DFT results

Q: What does HSE06 (relaxed in HSE06) + transition-state theory with r²SCAN prefactors give for oxygen vacancy in 3:1:1 amorphous In-Ga-Zn oxide (In:Ga:Zn cation ratio) (168-atom cell, configuration 2) (remark: a learned potential made the glass; not checked against measurements)?
A: The log10 of the diffusivity's Arrhenius prefactor in cm²/s (charge +2, 100 to 400 °C) is -2.0.

Q: What does HISS + transition-state theory with r²SCAN prefactors give for interstitial H in amorphous In-Ga-Zn oxide (In:Ga:Zn = 1:3:6) (154-atom sample no. 1) (remark: a learned potential made the glass; the activation energy is too high, to judge by measurements)?
A: The log10 of the diffusivity's Arrhenius prefactor in cm²/s (charge +1, 100 to 400 °C) is -1.3.